DFT results

[DFT (r2SCAN)] DyTl3 [P4/mmm]: ρ_calc = 11.60 g/cm³, DOS(E_F) = 0.708 per eV per atom
[r2SCAN, Reuss's bound at 300 K] trigonal Na2LiBr3 (sodium lithium bromide) [P-3m1]: B_R (300 K, r2SCAN) = 20 GPa
[DFT (r2SCAN)] Y2Cu2Al [Cmmm]: ΔE_f = -0.36 eV per atom
[r2SCAN+rVV10] tetragonal LaAlGe (lanthanum aluminum germanide) [I41md]: ΔE_f = -0.81 eV per atom
[hybrid DFT (HSE06)] orthorhombic SrLuRuH5 (strontium lutetium ruthenium hydride) [Imm2]: calculated bandgap energy = 1.00 eV
[r2SCAN+rVV10] monoclinic MgP4 (magnesium phosphide) [P21/c]: total (electronic + ionic) dielectric constant = 12.1
[linear response in PBEsol] orthorhombic BaRhPbBi intermetallic [Cmcm]: λ_ep = 0.56
[r2SCAN+D4] WMo2Se6 [P-6m2]: ρ_calc = 7.31 g/cm³, formation energy with respect to competing phases = 7 meV atom⁻¹
[DFT (r2SCAN)] BaLaPd2P2 [P21]: ρ_calc = 6.67 g/cm³, formation energy with respect to competing phases = 87 meV atom⁻¹, atomization energy per atom = 4.69 eV per atom, DOS(E_F) = 0.53 per eV per atom
[DFT (r2SCAN)] orthorhombic K2NbVO6 (potassium niobium vanadium oxide) [Amm2]: formation energy with respect to competing phases = 41 meV atom⁻¹
[r2SCAN+rVV10] orthorhombic LiIO2F2 [Imma]: cell volume per atom = 12.7 Å³ per atom
[DFT-PBEsol] cubic MgCdAs (magnesium cadmium arsenide) [F-43m], wavelength: 800, thickness: 10: C*_ab = 20, solar-weighted absorptance of a planar surface = 45 %, daylight transmittance at a film thickness of 10 nm = 41 %, photon-energy span of the hyperbolic band = 0.00 eV, reflectance difference between polarizations at 800 nm = 0 points
[r2SCAN+rVV10] tetragonal LiBeF3 (lithium beryllium fluoride) [P-421c], no spin: calculated smallest direct gap = 8.60 eV
[r2SCAN with independent particles and r2SCAN's gap, where absorption reaches 1 per μm] orthorhombic Ca(N3)2 [Ccce], gap: own, wavelength: 589, thickness: 500 (remark: by direct transitions alone, 0.92 eV above the indirect gap): photon energy at which the absorption coefficient reaches 1 μm⁻¹ = 4.34 eV
[DFT (r2SCAN)] hexagonal ThRhSb (thorium rhodium antimonide) [P63mc]: ΔE_f = -1.09 eV per atom
[hybrid DFT (HSE06)] SbCl3 [P63/mmc]: calculated bandgap energy = 3.43 eV
[DFT (r2SCAN)] hexagonal UBe16C9 (uranium beryllium carbide) [P63/mmc]: ρ_calc = 4.25 g/cm³, formation energy with respect to competing phases = 22 meV atom⁻¹, atomization energy per atom = 5.45 eV per atom, DOS(E_F) = 0.06 per eV per atom
[DFT (r2SCAN)] monoclinic GaCl3 (gallium chloride) [C2/m]: main component V_zz of the chlorine EFG tensor = 22.55 10²¹ V/m², EFG asymmetry parameter η at Cl = 0.02, ³⁵Cl NQR frequency = 22.27 MHz, magnitude of the quadrupole coupling constant (QCC) of ³⁵Cl = 44.54 MHz
[vdW-DF3-opt2] orthorhombic AgTaS3 (silver tantalum sulfide) [Cmcm]: ρ_calc = 6.95 g/cm³, formation energy with respect to competing phases = -24 meV atom⁻¹, DOS(E_F) = 0.04 per eV per atom; vs experiment: AgTaS3 (phase not stated): density 6.82 g/cm³ (orthorhombic, layered)
[r2SCAN+rVV10] SrCdAsF [P4/nmm]: ρ_calc = 5.88 g/cm³, formation energy with respect to competing phases = 16 meV atom⁻¹, atomization energy per atom = 3.89 eV per atom
[rev-vdW-DF2] monoclinic WI4F2 [C2/m], no spin: calculated bandgap energy = 0.00 eV
[DFT (r2SCAN)] rhombohedral Zr2B2N [R-3m]: cell volume per atom = 11.0 Å³ per atom
[DFT (r2SCAN)] LiCuSe [P4/nmm]: net magnetization = 0.00 μB/atom
[DFT (r2SCAN)] triclinic LiBe3GaS5 (lithium beryllium gallium sulfide) [P1]: calculated bandgap energy = 3.64 eV